Calculated properties

[DD-RSH-CAM] zinc-blende CdS (F-43m), interstitial Ti (remark: this charge state isn't settled): shortest Ti–S bond length, q = +4 = 2.27 Å, shortest Ti–S bond length, q = +3 = 2.36 Å, shortest Ti–S bond length, q = +2 = 2.48 Å
[DD-RSH-CAM] 2H-WS2 (P6_3/mmc), Ti_i: shortest Ti–S bond length, q = +2 = 2.49 Å, shortest Ti–S bond length, q = +1 = 2.48 Å, shortest Ti–S bond length, q = 0 = 2.47 Å